{"formula": "TaTi7Ru6Cu2", "sg": "Pmmm", "case": "middle pair", "xc": "r2SCAN+SOC", "DOS within ~0.4 eV of E_F [states/eV per atom]": 0.513}
{"formula": "FeCoPt2", "sg": "Cm", "xc": "DFT-r2SCAN", "remark": "doubtful: this method may have relaxed the cell to another structure than the given one", "DOS within ~0.4 eV of E_F [states/eV per atom]": 0.569, "spin polarization near the Fermi level [%]": -50.19, "largest local magnetic moment (spin contribution) [μB]": 3.279}
{"formula": "Zr6RuTe2", "sg": "P31m", "case": "I substituting for Te, 1 in 6", "xc": "DFT-PBEsol", "DOS within ~0.4 eV of E_F [states/eV per atom]": 0.806}
{"formula": "TiNi3Si8", "sg": "C2/m", "case": "Sb substituting for Si (site 2 of 4), 1 in 24", "xc": "r2SCAN+SOC", "DOS within ~0.4 eV of E_F [states/eV per atom]": 0.391}
{"formula": "La3PdPt3Ga4", "sg": "Imm2", "xc": "DFT-HSE06", "DOS within ~0.4 eV of E_F [states/eV per atom]": 0.560, "E_mix (ref. La₃Pd₄Ga₄ and La₃Pt₄Ga₄, both Immm) [meV per atom]": -16.08}
{"formula": "orthorhombic Sr₃Pd", "sg": "Cmcm, orthorhombic", "case": "substitutional Ca impurity at the Sr site (14-fold site), on 1 of 18 sublattice sites", "xc": "optB88-vdW", "DOS within ~0.4 eV of E_F [states/eV per atom]": 0.671}
{"formula": "LaCu5", "sg": "F-43m", "xc": "DFT (LDA)", "DOS within ~0.4 eV of E_F [states/eV per atom]": 0.466}
{"formula": "tetragonal Pd₅Ag", "sg": "P4/mmm, tetragonal", "xc": "HSE03", "DOS within ~0.4 eV of E_F [states/eV per atom]": 1.022}
{"formula": "Sn2BN", "sg": "P21/m", "xc": "DFT-r2SCAN", "DOS within ~0.4 eV of E_F [states/eV per atom]": 0.290}
{"formula": "tetragonal SrCuIn₃", "sg": "I4mm, tetragonal", "xc": "DFT-HSE06", "DOS within ~0.4 eV of E_F [states/eV per atom]": 0.346}
{"formula": "tetragonal Sc₄CoNi₃", "sg": "P4/mmm, tetragonal", "xc": "DFT-r2SCAN", "DOS within ~0.4 eV of E_F [states/eV per atom]": 0.581, "spin polarization near the Fermi level [%]": 2.92, "largest local magnetic moment (spin contribution) [μB]": 1.311}
{"formula": "monoclinic Y₂Pt₈P", "sg": "Cm, monoclinic", "xc": "MS-B86bl", "DOS within ~0.4 eV of E_F [states/eV per atom]": 0.440}
{"formula": "monoclinic La₃Al₂Ge₄", "sg": "C2/m, monoclinic", "xc": "EV93", "DOS within ~0.4 eV of E_F [states/eV per atom]": 0.513}
{"formula": "tetragonal IrGaO₄", "sg": "I4₁md, tetragonal", "case": "neutral vacant Ir site, periodic cell with 24 atoms", "xc": "DFT-HSE06", "remark": "doubtful: the average over energy may be far from the value at the Fermi level itself, and can even change the other way", "DOS within ~0.4 eV of E_F [states/eV per atom]": 0.197}
{"formula": "tetragonal Ag₈P", "sg": "I4/mmm, tetragonal", "case": "neutral H in an interstitial position, periodic cell with 27 atoms", "xc": "DFT-r2SCAN", "DOS within ~0.4 eV of E_F [states/eV per atom]": 0.277}
{"formula": "orthorhombic scandium digermanide (ScGe₂)", "sg": "Cmcm, orthorhombic", "xc": "AM05", "remark": "doubtful", "DOS within ~0.4 eV of E_F [states/eV per atom]": 0.407}
{"formula": "Li2ScMnS4", "sg": "P2/m", "case": "Ti substituting for Sc, 1 in 4", "xc": "DFT-PBEsol", "DOS within ~0.4 eV of E_F [states/eV per atom]": 0.305, "spin polarization near the Fermi level [%]": 50.24, "net magnetic moment of the simulation cell (spin only) [μB]": 16.91, "largest local magnetic moment (spin contribution) [μB]": 3.722}
{"formula": "hexagonal Y₃InN₂", "sg": "P6₃/mmc, hexagonal", "xc": "vdW-DF3-opt2", "DOS within ~0.4 eV of E_F [states/eV per atom]": 0.411}
{"formula": "tetragonal La₂Pd₅Ge₂", "sg": "P4/mmm, tetragonal", "case": "neutral vacant La site (12-fold site), periodic cell with 36 atoms", "xc": "rev-vdW-DF2", "DOS within ~0.4 eV of E_F [states/eV per atom]": 0.539}
{"formula": "TiNbC", "sg": "R-3m", "case": "neutral Ti-on-Nb antisite, 24-atom cell", "xc": "DFT-PBEsol", "DOS within ~0.4 eV of E_F [states/eV per atom]": 0.649}
{"formula": "Nb2MoRu", "sg": "Fm-3m", "xc": "r2SCAN+D3(BJ)+SOC", "DOS within ~0.4 eV of E_F [states/eV per atom]": 0.442}
{"formula": "orthorhombic YNiGa", "sg": "Pnma, orthorhombic", "xc": "HISS", "DOS within ~0.4 eV of E_F [states/eV per atom]": 0.474}
{"formula": "monoclinic Sc₃ZrO", "sg": "Cm, monoclinic", "xc": "HSEsol", "DOS within ~0.4 eV of E_F [states/eV per atom]": 0.775}
{"formula": "tetragonal ordered BaIn₀.₅Ga₁.₅Ge₂", "sg": "P4̄m2, tetragonal", "case": "substitutional Zn impurity at the In site, on 1 of 4 sublattice sites", "xc": "r2SCAN+rVV10", "DOS within ~0.4 eV of E_F [states/eV per atom]": 0.291}